## Mo(acac)2 adsorbed on the Mo(321) surface, acac: acetylacetonate
rev-vdW-DF2 results
net Bader charge of the adsorbate: -2.41 e
work function change upon adsorption at one adsorbate per 1.67 nm²: -0.73 eV
upper end of the adsorbate's harmonic vibrational spectrum: 3071 cm⁻¹